Calculated properties

Zr3S4Se2 (space group C2/m), two-dimensional structure, 1 layer; DFT (LDA); direction-averaged hole mass mh (harmonic mean): 0.191 m0
B1 magnesium monoxide, (001)-oriented surface, 12.7 Å film; DFT-PBE; surface energy per unit area: 0.90 J/m^2 [measured: surface energy 1.15 J/m² (rock-salt, (001) face)]
Ta2VC3 (space group I4/mmm); DFT-PBE; ΔHf: -0.57 eV atom⁻¹
NaYSeS (space group Cm); SevenNet-0 (machine-learned potential); ΔHf: -1.79 eV atom⁻¹
MgZnO2, (001) film, about 11 Å thick, with Hg for the outermost Zn; WC; computed energy gap: 0.00 eV
NbMo3Se8 (space group Pmm2); r2SCAN+D3(BJ); density of states within about 0.4 eV of the Fermi energy: 0.257 states/eV per atom
delta-CsPbI3 (space group Pnma), (010) surface, 7.1 Å film; DFT-PBEsol; E_vac − E_CBM: 3.38 eV
Sc2B2S5O (space group C2); MACE-MPA-0 (machine-learned potential); volume: 17.2 A^3/atom
ZrTiSn3Se10 (space group Cm); r2SCAN+D3(BJ); volume: 25.5 A^3/atom
ScInSi2O7 (space group C2); MACE-MPA-0 (machine-learned potential); volume: 12.2 A^3/atom
CaZnF4 (space group I41/a), neutral V_F, 24-atom cell; DFT (LDA); total magnetic moment per cell: 0.965 μB; largest atomic spin magnetic moment: 0.285 μB
InGaN2 (space group P-4m2), neutral In vacancy, 32-atom cell; PBE+D3(BJ); total magnetic moment per cell: 3 μB; largest atomic spin magnetic moment: 0.684 μB
Cu2CdGeTe4 (space group C2), P_Te (site 1 of 2), under +0.75% of biaxial strain in the (110) plane, 1 in 20; r2SCAN+rVV10 (remark: doubtful: it includes the strain energy of another functional's geometry); substitutional energy: 0.73 eV
ordered Ta0.5Nb0.5N (space group Imm2), (100)-oriented surface, 7.3 Å film; DFT-PBEsol; mean NN distance: 2.130 Å; film thickness (nucleus to nucleus): 5.718 Å; minimum interatomic distance: 2.038 Å
GaAlO3 (space group Cm); DFT (r2SCAN); ΔHf: -2.68 eV atom⁻¹
SrGa2Al2 (space group Imm2), (010)-oriented surface, 6.7 Å film; DFT-PBE (remark: doubtful: it includes the strain energy of another functional's geometry); surface energy per unit area: 0.78 J/m^2
Ba3TiO5 (space group I4/mcm); PBE0; computed energy gap: 4.86 eV
PbSiGe2 (space group R3m), (11-20)-oriented surface, 8.3 Å film; DFT-PBE; vacuum work function: 4.53 eV
PdPtS2 (space group Pmm2), (110)-oriented surface, 15.1 Å film; DFT-PBEsol; ionization energy: 5.46 eV
Ta2CSe (space group P-6m2), (11-20) surface, 6.4 Å film; SevenNet-0 (machine-learned potential); surface energy per unit area: 1.27 J/m^2
AlGa3N2P2 (space group P3m1); r2SCAN+D3(BJ)-ATM; density of states within about 0.4 eV of the Fermi energy: 0.054 states/eV per atom
Si2GeN4 (space group P21/m); HSE06@PBE; computed energy gap: 5.21 eV
Mg5CdO6 (space group C2/m), neutral V_O (next to 6 Mg), 36-atom cell; RPBE; computed maximum gap around the Fermi energy: 1.615 eV; computed ε(lowest unoccupied) − ε(highest occupied): 1.071 eV
CoAgAl2 (space group P4/mmm), Sn substituting for Al, 1 in 16; DFT-PBEsol; density of states within about 0.4 eV of the Fermi energy: 0.377 states/eV per atom; DOS spin polarization near EF: -4.29 %; total magnetic moment per cell: 4.355 μB; largest atomic spin magnetic moment: 0.574 μB